Simulation summary

The (100) facet of TiTa8 [I4/mmm] (9.8-Å-thick slab) was studied in GGA-PBEsol, where its WF equals 3.90 eV.
The (11-20) facet of SrMgZn2Ge2 [P-3m1] (10.7-Å-thick slab) was studied in GAM, where its WF equals 3.44 eV.
Within r²SCAN, the (010) facet of ordered W0.5Mo0.5 [Amm2] (6.7-Å-thick slab) is found to have a WF of 4.82 eV.
Sc4ZrPd5 [P4/mmm] was studied in OFR2, where its N(E) within ~0.2 eV of EF equals 0.770 states/eV per atom.